1. MoO$_{2}$I$_{2}$* dissociation to MoO$_{2}$I* and I* on Mo/Si-terminated t-MoSi$_{2}$(110): optB88-vdW//rev-vdW-DF2 (remark: the same calculation in rev-vdW-DF2 missed its lab check; it probably has a faster way to split) intrinsic activation energy of the surface step, from the adsorbed reactant 0.16 eV, E$_{a}$,app (from the gas-phase reactant) -4.25 eV
2. the reaction chd* → cyclo[CH2CHCHCHCHCH]* + H* on Ir(111) precovered with 1.9 (EtCp) per nm², 1.61 nm² cell, chd: 1,3-cyclohexadiene: optB88-vdW//rev-vdW-DF2 (remark: the same calculation in rev-vdW-DF2 missed its lab check on clean surfaces' barriers) intrinsic activation energy of the surface step, from the adsorbed reactant 0.59 eV
3. the reaction TaI5* → TaI4* + I* on Al-terminated Al3Ta(110) precovered with 5.0 C2H5 per nm², 1.4 nm² cell: rev-vdW-DF2 (remark: this method missed its lab check on clean surfaces' barriers; the layer rearranges into a higher form than its reference, and a lower one may exist) intrinsic activation energy of the surface step, from the adsorbed reactant 0.38 eV
4. surface Rh(CH$_{2}$CHCH$_{2}$)(CO)$_{2}$ splitting into Rh(CO)$_{2}$ and CH$_{2}$CHCH$_{2}$, all adsorbed, on Al/Rh-terminated RhAl(110) precovered with 7.9 H per nm², 1.01 nm² cell: r2SCAN+rVV10//rev-vdW-DF2 (remark: the same calculation in rev-vdW-DF2 missed its lab check on clean surfaces' barriers; the surface itself rearranges; the layer rearranges into a higher form than its reference, and a lower one may exist) intrinsic activation energy of the surface step, from the adsorbed reactant 2.07 eV, E$_{a}$,app (from the gas-phase reactant) -0.51 eV, difference in gas-referenced transition-state energy between the covered and clean surfaces (covered − clean) 2.31 eV
5. reaction Zr(CH3)2Cp2* → Zr(CH3)Cp2* + CH3* on Al-terminated D023-ZrAl3(110): RPBE//rev-vdW-DF2 (remark: the barrier may be too low, as DFT didn't follow the whole path; the barrier may be far too high, as the path may not begin at the reactant's lowest pose; the reactant is unbound in this method, so this means little) intrinsic activation energy of the surface step, from the adsorbed reactant 0.52 eV
6. reaction Rh(EtCp)(cod)* → Rh(cod)* + (EtCp)* on Rh(211) precovered with 11.2 H per nm², 1.78 nm² cell, cod: 1,5-cyclooctadiene: r2SCAN+rVV10//rev-vdW-DF2 (remark: the same calculation in rev-vdW-DF2 missed its lab check on clean surfaces' barriers; an adsorbate's ring lies on the surface, and has nearly left its metal; the slab's lower magnetic state isn't used) intrinsic activation energy of the surface step, from the adsorbed reactant 0.20 eV
7. reaction Hf(N(CH3)2)(NH3)(Cp)* → Hf(N(CH3)2)(NH2)(Cp)* + H* on Hf/N-terminated HfN(100): rev-vdW-DF2 (remark: this method missed its lab check; the barrier may be too low, as DFT didn't follow the whole path) intrinsic activation energy of the surface step, from the adsorbed reactant 0.53 eV
8. reaction H2* → 2 H* on Al/Sc-terminated Al3Sc(111) precovered with 16.4 Al per nm², 1.16 nm² cell: rev-vdW-DF2 (remark: this method missed its lab check on clean surfaces' barriers) intrinsic activation energy of the surface step, from the adsorbed reactant 0.83 eV, E$_{a}$,app (from the gas-phase reactant) 0.77 eV